At the PBEsol level, rhombohedral Cd1 Ga1 In1 O4 in R3m (constrained to the InGaZnO4 lattice) (remark: doubtful) shows a static dielectric constant ε0 of 10.3.